First-principles data

Formula & Symmetry & System & Functional & Remark & Substitution energy [eV] \\
\hline
rhombohedral Al2Zn3S6 & R3, No. 146 & Cl at the S position (Cl_S) (site 3 of 4), 1 of 18 replaced & PBEsol & - & 1.46 \\
orthorhombic CoTe2 & Pnnm, No. 58 & Zn at the Co position (Zn_Co), 1 of 8 replaced & LDA & doubtful: it includes the strain energy of another functional's geometry & 0.43 \\
Cu2Mg Laves phase & - & Zn at the Cu position (Zn_Cu), 1 of 16 replaced & PBE & - & -0.22 \\
cubic In2AgNa3 & Fd-3m, No. 227 & Mg at the Ag position (Mg_Ag), 1 of 4 replaced & PET-OMat-S (machine-learned potential) & - & 0.04 \\
tetragonal ordered AlP0.25As0.5Sb0.25 & P-42m, No. 111 & N at the P position (N_P), 1 of 8 replaced & r²SCAN+D4 & - & 0.37 \\
tetragonal GaIn2P3 & I-4m2, No. 119 & Cd at the Ga position (Cd_Ga), (001) biaxial strain ε_∥ = -1% (ordered-cell indexing), 1 of 5 sublattice sites & PET-OMat-S (machine-learned potential) & - & 0.94 \\
tetragonal NiCoSi4 & P4/nmm, No. 129 & Ga at the Si position (Ga_Si) (next to 2 Co, 2 Ni and 6 Si), 1 of 32 replaced & PBEsol & - & 0.49 \\
rhombohedral CdPbTe2 & R-3m, No. 166 & Sb at the Pb position (Sb_Pb), 1 of 7 replaced & vdW-DF-C09 & doubtful: it includes the strain energy of another functional's geometry & 0.68 \\
lithium niobite (NbLiO2) & - & F at the O position (F_O), 1 of 16 replaced & WC & doubtful: it includes the strain energy of another functional's geometry & 2.05 \\
tetragonal Cu2NF & P-4m2, No. 115 & C at the N position (C_N), 1 of 8 replaced & PBE & doubtful: it includes the strain energy of another functional's geometry & 1.39 \\
AlMn2B2 MAB phase & - & C at the B position (C_B), 1 of 10 replaced & MACE-MPA-0 (machine-learned potential) & - & 1.74 \\
orthorhombic MoW2Si6 & C222, No. 21 & Ta at the W position (Ta_W), 1 of 8 replaced & PBEsol & - & -0.59 \\
monoclinic ordered Sc0.8In0.2N & C2/m, No. 12 & Se at the N position (Se_N) (next to 2 In and 4 Sc), 1 of 15 replaced & PET-OMat-S (machine-learned potential) & - & 2.56 \\
PtSTe & P-3m1 & Sb substituting for Te, 1 in 8 & r²SCAN+D3(BJ) & - & 0.10 \\
half-Heusler NiLuSb & F-43m, No. 216 & Hf at the Lu position (Hf_Lu), 1 of 8 replaced & optB88-vdW & doubtful: it includes the strain energy of another functional's geometry & 0.89 \\
monoclinic HgSnSeTe & Pm, No. 6 & Al at the Hg position (Al_Hg) (next to 1 Se and 5 Te), -1.6% biaxial strain in the (100) plane ({100} in the parent tetragonal cell), 1/8 doping & rVV10 & - & -0.81 \\
Ga4Te2SeS & P3m1 & Ge substituting for Ga (site 1 of 4), 1 in 16 & r²SCAN+D3(BJ) & doubtful: it includes the strain energy of another functional's geometry & 1.69 \\
orthorhombic ordered Sn0.5Ge0.5Se & Pmn2_1, No. 31 & I at the Se position (I_Se) (next to 3 Sn), 1 of 16 replaced & rev-vdW-DF2 & doubtful & 0.24 \\
Hf3Zr2S9Se & Cm & As substituting for S (site 4 of 9), 1 in 18 & optB88-vdW & doubtful: it includes the strain energy of another functional's geometry & 2.77 \\
InAl3O6 & R3 & Pb substituting for In, 1 in 4 & PBEsol & - & 2.89 \\
antiperovskite Ca3SnO & Pm-3m & H substituting for O, 1 in 7 & SevenNet-0 (machine-learned potential) & - & 5.10 \\
rhombohedral AlGa5As3Sb3 & R3, No. 146 & Pb at the Ga position (Pb_Ga) (site 3 of 3), 1 of 10 replaced & PET-OMat-S (machine-learned potential) & - & 1.16 \\
Li7Mg & P-6m2 & Zn substituting for Mg, 1 in 6 & r2SCAN & - & -0.14 \\
trigonal Ta4CN & P-3m1, No. 164 & O at the C position (O_C), 1 of 4 replaced & PBEsol & doubtful & -1.09 \\
tetragonal Sr4As2O & I4/mmm, No. 139 & Sb at the As position (Sb_As), 1 of 10 replaced & PET-OMat-S (machine-learned potential) & - & 0.16 \\
tetragonal PbFBr & P4/nmm, No. 129 & S at the Br position (S_Br), 1 of 8 replaced & PBEsol & - & 2.52 \\
NbWS3Se & P3m1 & Zr substituting for Nb, 1 in 4 & PET-OMat-S (machine-learned potential) & doubtful: it includes the strain energy of another functional's geometry & -0.57 \\
rhombohedral ordered Mg0.75Zn0.25O & R-3m, No. 166 & N at the O position (N_O) (next to 3 Mg and 3 Zn), 1 of 16 replaced & SevenNet-0 (machine-learned potential) & - & 4.27 \\
hexagonal Li3P & - & As at the P position (As_P), biaxial ε_∥ = +2% on (0001), doping level 1/18 & LDA & doubtful: it includes the strain energy of another functional's geometry & -0.08 \\
YSc7N8 & P2/m & C substituting for N (site 2 of 4), 1 in 16 & MACE-MPA-0 (machine-learned potential) & - & 3.48 \\
trigonal ordered CdSe0.5Te0.5 & P3m1, No. 156 & As at the Te position (As_Te), 1 of 9 replaced & SevenNet-l3i5+D3(BJ) (machine-learned potential) & - & 1.04 \\
trigonal ordered SnSi1.5Ge0.5C2 & P3m1, No. 156 & P at the C position (P_C) (next to 3 Si and 1 Sn), 1 of 16 replaced & r2SCAN & - & -0.48 \\